DFT results

[vdW-DF3-opt2] L12 Pt3Al, (110) biaxial strain, ε = +1.6%: cell volume per atom = 15.1 Å^3/atom